Computed values

Chevrel-phase Mo₃Te₄, temperature: 300 K; r²SCAN; cubic forces at classical thermal displacements percent of harmonic: 18; four phonon percent of heat carrying phonons scattering: 3; tunnelling percent of conductivity: 2